the gas-phase dissociative ionization e⁻ + AlOCl2 → AlCl2⁺ + O + 2 e⁻ | ωB97M-V//ωB97X-D3(BJ) (remark: not checked against measurements) | thermochemical threshold at 0 K: 12.38 eV
the gas-phase dissociative ionization e⁻ + GeF2Br → GeFBr + F⁺ + 2 e⁻ | r2SCAN-D4//ωB97X-D3(BJ) (remark: not checked against measurements) | thermochemical threshold at 0 K: 20.82 eV
gas-phase dissociative electron attachment e⁻ + Si(NH2)(OMe)3 → Si(OMe)3⁻ + NH2 | B2GP-PLYP-D3(BJ)//ωB97X-D3(BJ) (remark: not checked against measurements) | thermochemical threshold at 0 K: 3.57 eV
gas-phase dissociative ionization e⁻ + ZnEt(OSiH3) → ZnEt⁺ + SiH3O + 2 e⁻ | B2GP-PLYP-D3(BJ)//ωB97X-D3(BJ) (remark: not checked against measurements) | thermochemical threshold at 0 K: 11.62 eV
gas-phase dissociative electron attachment e⁻ + PMe → P⁻ + CH3 | B2GP-PLYP-D3(BJ)//ωB97X-D3(BJ) (remark: not checked against measurements) | thermochemical threshold at 0 K: 1.99 eV
gas-phase dissociative ionization e⁻ + Si(OH)2(OEt)2 → Si(OH)2(OEt)⁺ + OEt + 2 e⁻ | PBE0-D3(BJ)//ωB97X-D3(BJ) (remark: not checked against measurements; a structure keeps a stray imaginary mode) | thermochemical threshold at 0 K: 11.43 eV
gas-phase ion-pair formation e⁻ + SiMe2(vinyl) → SiMe2⁺ + C2H3⁻ + e⁻ | B2GP-PLYP-D3(BJ)//ωB97X-D3(BJ) (remark: not checked against measurements) | thermochemical threshold at 0 K: 10.19 eV
the gas-phase dissociative electron attachment e⁻ + GeH(NH2)3 → GeH(NH2)2 + NH2⁻ | r2SCAN-D4//ωB97X-D3(BJ) (remark: not checked against measurements) | thermochemical threshold at 0 K: 2.89 eV
gas-phase NH2⁺ formation via e⁻ + SnCl(NH2) → SnCl + NH2⁺ + 2e⁻ | PBE0-D3(BJ)//ωB97X-D3(BJ) (remark: not checked against measurements) | thermochemical threshold at 0 K: 14.26 eV
the gas-phase ion-pair formation e⁻ + ZrCp2Me → ZrCpMe⁺ + Cp⁻ + e⁻ | r2SCAN-D4//ωB97X-D3(BJ) (remark: not checked against measurements) | thermochemical threshold at 0 K: 8.55 eV
the gas-phase dissociative electron attachment e⁻ + SiCpH3 → SiH3⁻ + Cp | ωB97M-V//ωB97X-D3(BJ) (remark: not checked against measurements) | thermochemical threshold at 0 K: 1.56 eV
the gas-phase dissociative ionization e⁻ + CdS → Cd⁺ + S + 2 e⁻ | CCSD(T)//ωB97X-D3(BJ) (remark: not checked against measurements) | thermochemical threshold at 0 K: 9.95 eV
gas-phase NH2⁺ formation via e⁻ + ZrF(NH2) → ZrF + NH2⁺ + 2e⁻ | PBE0-D3(BJ)//ωB97X-D3(BJ) (remark: not checked against measurements; a ground state's spin is unsure) | thermochemical threshold at 0 K: 15.55 eV
dissociative ionization of gas-phase TaH4 by electron impact to give TaH3⁺ + H + 2e⁻ | r2SCAN-D4//ωB97X-D3(BJ) (remark: not checked against measurements) | thermochemical threshold at 0 K: 10.76 eV
the gas-phase dissociative ionization e⁻ + Co(SiCl3)(CO)4 → Co(CO)4 + SiCl3⁺ + 2 e⁻ | PBE0-D3(BJ)//ωB97X-D3(BJ) (remark: not checked against measurements; the double hybrid and the other functionals disagree) | thermochemical threshold at 0 K: 10.40 eV
gas-phase dissociative electron attachment e⁻ + GeHMeCl2 → GeHMeCl⁻ + Cl | CCSD(T)//ωB97X-D3(BJ) (remark: not checked against measurements) | thermochemical threshold at 0 K: 2.06 eV
gas-phase DEA reaction e⁻ + SeO → Se + O⁻ | ωB97M-V//ωB97X-D3(BJ) (remark: not checked against measurements) | thermochemical threshold at 0 K: 2.81 eV
appearance of Cl⁺ from gaseous ZrCl2 under electron impact (co-products: ZrCl + 2 e⁻) | B2GP-PLYP-D3(BJ)//ωB97X-D3(BJ) (remark: not checked against measurements; a ground state's spin is unsure) | thermochemical threshold at 0 K: 18.33 eV
gas-phase ion-pair formation e⁻ + AlMe2(nPr) → AlMe(nPr)⁺ + CH3⁻ + e⁻ | CCSD(T)//ωB97X-D3(BJ) (remark: not checked against measurements) | thermochemical threshold at 0 K: 9.42 eV
gas-phase ion-pair formation e⁻ + Ga(allyl) → Ga⁺ + allyl⁻ + e⁻ | CCSD(T)//ωB97X-D3(BJ) (remark: not checked against measurements) | thermochemical threshold at 0 K: 7.78 eV
the gas-phase dissociative electron attachment e⁻ + CH2(SiMe3)2 → (CH3)3SiCH2Si(CH2)(CH3)2 + H⁻, parent molecule: bis(trimethylsilyl)methane | PBE0-D3(BJ)//ωB97X-D3(BJ) (remark: not checked against measurements) | thermochemical threshold at 0 K: 3.58 eV
reaction MnOF(g) + e⁻ → MnF⁻(g) + O(g) | ωB97M-V//ωB97X-D3(BJ) (remark: not checked against measurements; spin-contaminated) | thermochemical threshold at 0 K: 2.70 eV
appearance of Br⁺ from gaseous InBr2 under electron impact (co-products: InBr + 2 e⁻) | ωB97M-V//ωB97X-D3(BJ) (remark: not checked against measurements) | thermochemical threshold at 0 K: 13.10 eV
the gas-phase dissociative electron attachment e⁻ + isoprene → CH2CHCCH2⁻ + CH3, parent molecule: 2-methyl-1,3-butadiene | ωB97M-V//ωB97X-D3(BJ) (remark: not checked against measurements) | thermochemical threshold at 0 K: 3.13 eV